HSE06 on r2SCAN+rVV10 geometries gives Y-doped AlN in the planar-constrained layered hexagonal phase (16.7% cation substitution, dopants sequentially filling neighboring (0001) planes) (supercell of Al₄₀Y₈N₄₈, σij = 0 for all components) (remark: not checked against measurements) an energy difference from the wurtzite phase, E − E_wurtzite of 227.3 meV per formula unit.

HSE06 on r2SCAN geometries predicts that an O atom (bonded to 1 In, 2 Ga and 1 Zn at 1.94 to 2.10 Å) in a-In–Ga–Zn–O with cation ratio In:Ga:Zn = 1:3:2 (quenched, defect-free, sample ID 3) (remark: such values missed their lab check; a learned potential made the glass) has a ¹⁷O QCC (C_Q) of -1.92 MHz.